At the LDA on r2SCAN+rVV10 geometries level, a free-standing (111) slab of polar orthorhombic (Pca21) ZrO2 with 6 cation layers (Ps ∥ c, OH⁻-covered positive face and H⁺-covered negative face (1 each), 1 Sr on Zr and 1 V_O per 46 Å² cell, dopants in the surface cation layer under the H⁺) (remark: the same calculation in r2SCAN+rVV10 missed its lab check; includes a lasting rearrangement of the host; the doped film is only metastable with the dopants in the middle) shows an E_seg, energy with the dopant at the segregated site minus that with it at the film center of -2.533 eV per Sr.